Simulation summary

At the HSE06 level, the random-alloy phase of Cu2ZnSi0.25Ge0.75Te4 (space group I-42m) shows a calculated band gap with SOC of 0.37 eV, a calculated smallest direct band-gap energy E_g,dir of 0.65 eV and a calculated band-gap bowing of 0.22 eV. At the HSE06 level, the complex formed by a vacancy on the Sb sublattice and Ga on the Sb site (VSb–GaSb) in GaSb (remark: Ga_Sb–v_Sb can rearrange into a lower defect; v_Sb can rearrange into a lower defect) shows a pair binding energy (positive = bound) for Ga_{Sb}²⁻ + V_{Sb}⁺ ⇌ (Ga_{Sb}-V_{Sb})⁻ of 0.67 eV.